Computed values

1. bare (110)-oriented W, band of the C-H stretch of CH3 bonded to Si and W (mixed with the antisymmetric C-H stretch of CH3 bonded to N; the higher in wavenumber of 2 such; 2 modes per cell) at the reacting site after the step SiMe3(NMe2) → SiMe3* + NMe2*, 1.1 nm² cell: PBEsol (remark: such values missed their lab check in r2SCAN+rVV10; the product may have lower forms) harmonic band position averaged over modes with intensities as weights 2960 1/cm
2. PSG with a 1:8 P:Si atomic ratio (modeled as Si32P4O74), reaction P-O + CH3OH → P-OCH3 + H-O of one molecule with one P-O bond, at one 1.59 Å bond picked for a low transition state, with the attacked P bonded to 4 O, and the leaving O to 1 P and 1 Si at an angle of 136° to the bond: PBE0-D3(BJ) on r²SCAN+rVV10 geometries (remark: the same calculation in r2SCAN+rVV10 missed its lab check on reaction energies; the glass is a bond-switching model) ΔrE relative to the infinitely separated molecule and glass, negative if exoergic -0.78 eV